Computed values

According to SCAN, ordered Li$_2$AuSi$_{0.5}$Sn$_{0.5}$ in #160 has an average DOS within approximately ±0.4 eV of the Fermi level of 0.236 states/eV per atom.
According to r2SCAN+rVV10, gallium on the indium site (GaIn) (7-fold site) in In7 Pt3 in #229 (doped with 7.14% gallium) (remark: doubtful) has an average DOS within approximately ±0.4 eV of the Fermi level of 0.272 states/eV per atom.
According to SCAN, ScTaB4 in Pmmm has an average DOS within approximately ±0.4 eV of the Fermi level of 0.108 states/eV per atom.
At the DFT-PBE level, Mo1 Ta3 W4 in #25 shows an average DOS within approximately ±0.4 eV of the Fermi level of 0.766 states/eV per atom.
At the DFT (LDA) level, Cd3SSe2 in P-3m1 (remark: doubtful) shows an average DOS within approximately ±0.4 eV of the Fermi level of 0.173 states/eV per atom.
According to rev-vdW-DF2, CaF2-type cobalt disilicide has an average DOS within approximately ±0.4 eV of the Fermi level of 0.342 states/eV per atom.
At the DFT-PBE level, C1 Mg1 Sc3 in #221 shows an average DOS within approximately ±0.4 eV of the Fermi level of 0.980 states/eV per atom.
At the DFT-PBE level, alpha-tin in #227 shows an average DOS within approximately ±0.4 eV of the Fermi level of 0.080 states/eV per atom and an ω$_{max}$(Γ) of the simulation cell of 174.9 1/cm.
According to DFT (r2SCAN), a neutral zirconium-site vacancy (VZr) (site 1 of 2) in C5 Mo1 Zr4 in #166 (calculated in a cell of 30 atoms) has an average DOS within approximately ±0.4 eV of the Fermi level of 0.269 states/eV per atom.
According to DFT-PBE, Al substituting for Si (12-fold site) in TiSi2 in C2/c (1 in 20) has an average DOS within approximately ±0.4 eV of the Fermi level of 0.277 states/eV per atom.
According to DFT (LDA), an atomically thin sheet of tantalum ditelluride (remark: doubtful) has an average DOS within approximately ±0.4 eV of the Fermi level of 0.578 states/eV per atom.
According to DFT-PBE, aluminum on the tin site (AlSn) in Cu3 Sn1 in #194 (1-in-6 replacement) has an average DOS within approximately ±0.4 eV of the Fermi level of 0.279 states/eV per atom.